DFT results

DFT (PBEsol) predicts that Sr3Ga2SnSi (space group Imm2) (+1.5% shear strain between [001] and [100]) has a density of states within about 0.2 eV of the Fermi level of 0.309 states/eV per atom, an energy relative to the unstrained cell of 0.550 meV/atom and a shear stress of 0.421 GPa.

BEEF-vdW predicts that rhombohedral BeCd<sub>3</sub>TeSe<sub>3</sub> (space group R3m) has a shear modulus (Hill average) of 17.91 GPa, a Young's modulus (Hill average) of 47.41 GPa, a highest zone-centre vibration of the computed cell of 391.5 cm⁻¹, an energy of mixing from BeCd3Se4 and BeCd3Te4 in the P-43m structure of 11.69 meV/atom, a Poisson's ratio (Hill average) of 0.323 and a longitudinal speed of sound in a polycrystal of 3.623 km/s.